At the LDA level, Mg2MnIBr5 [Cm] (remark: doubtful: it includes the strain energy of another functional's geometry) shows an energy of mixing from Mg2MnI6 and Mg2MnBr6 in the P-31m structure of 6.884 meV/atom.
According to TASK, HoNaS2 [R-3m, rhombohedral] (remark: not the ground state) has a largest spin moment on one atom of 3.793 μB.
At the GGA-PBEsol level, Zr2Mo2C3 [R3m] shows a lowest optical phonon at the zone centre (negative if imaginary) of 66.62 cm⁻¹.
At the GGA-PBEsol level, a (11-20)-oriented surface of BeTe2Zn [P3m1, trigonal] (4.1 Å film) shows a surface energy of 0.29 J/m².
At the r²SCAN level, Bi4CsRb3Sn4 [Cm, monoclinic] shows an energy of mixing from CsSnBi and RbSnBi in the P63mc structure of 1.054 meV/atom.
According to rev-vdW-DF2, ordered TaAs0.4P0.6 [P-6m2, hexagonal] has a density of states within about 0.4 eV of the Fermi level of 0.189 states/eV per atom.
At the HSE level, the (110) surface of Hf3Zr2N4 [C2/m] (9.0 Å film) shows a work function of 3.53 eV.
At the GGA-PBEsol level, a (100)-oriented surface of Ba5Sr4 [I4/mmm, tetragonal] (7.2 Å film) shows a work function of 2.47 eV.
At the GGA-PBEsol level, a (11-20)-oriented surface of BRu [P-6m2, hexagonal] (8.5 Å film) shows a work function of 4.42 eV.
At the r2SCAN+SOC level, C15 TaV2 [Fd-3m, cubic] shows a formation energy of -0.13 eV per atom.
According to PET-OMat-S (machine-learned potential), AgIn2Ni2 [P-3m1, trigonal] has a shear modulus (Hill average) of 29.41 GPa, a Young's modulus (Hill average) of 79.96 GPa, an elastic constant C11 of 133.1 GPa, an elastic constant C12 of 87.97 GPa, an elastic constant C13 of 58.37 GPa and an elastic constant C33 of 177.9 GPa.
According to r2SCAN+SOC, a neutral Mo vacancy (14-fold site) in Mo4Nb3W [P4/mmm, tetragonal] (32-atom cell) has a density of states within about 0.4 eV of the Fermi level of 0.673 states/eV per atom.